r²SCAN run on (010)-oriented In3Al2PSb4 surface (#8), film thickness 6.6 Å finished: mean distance to the nearest neighbour = 2.606 Å, distance between the film's outermost nuclei = 5.166 Å, shortest distance between two atoms = 2.320 Å
MN15-L run on Zr4CoP (#124) finished: density of states within about 0.4 eV of the Fermi level = 0.948 states/eV per atom
PBEsol run on (010)-oriented Mg2CuNiGe2 surface (#72), film thickness 18.5 Å finished: density of states within about 0.2 eV of the Fermi level = 0.489 states/eV per atom
LDA run on (100)-oriented Zr2Co2Sn surface (#127), film thickness 14.2 Å finished: density of states within about 0.2 eV of the Fermi level = 0.776 states/eV per atom
rVV10 run on Te2As2S (#2) finished: shear modulus (Hill average) = 11.22 GPa, Young's modulus (Hill average) = 28.85 GPa, Poisson's ratio (Hill average) = 0.285
HSE06 run on Mn3Ga4 (#166) finished: density of states within about 0.2 eV of the Fermi level = 0.448 states/eV per atom, spin polarisation near the Fermi level = -41.86 %, largest spin moment on one atom = 3.670 μB
vdW-DF3-opt1 run on (101)-oriented NiCu2Zn3 surface (#123), film thickness 10.4 Å (remark: doubtful: it includes the strain energy of another functional's geometry) finished: surface energy = 1.68 J/m²
r²SCAN run on Hg3Zn3Se2Te4 (#8), neutral Se-on-Te antisite defect (next to 3 Hg and 1 Zn), supercell of 36 atoms finished: mean outward shift of the defect site's first shell of neighbours = -0.123 Å, largest shift of a host atom = 0.173 Å
HSE06 run on Sn5GeSi6N16 (#1) (remark: doubtful) finished: hole mass (harmonic mean over directions) = 1.397 m_e
r²SCAN+D4+SOC run on In4Ga4As3Sb5 (#25), Se on the As site (site 3 of 3), 1/6 substitution (remark: doubtful: it includes the strain energy of another functional's geometry) finished: substitution energy = 0.04 eV
PBEsol run on (110)-oriented Hf2MnRh surface (#225), film thickness 9.0 Å finished: magnetic moment = 0.28 μB per atom
r²SCAN+SOC run on (110)-oriented Sr2Sn2Bi surface (#65), film thickness 13.1 Å finished: computed band gap = 0.00 eV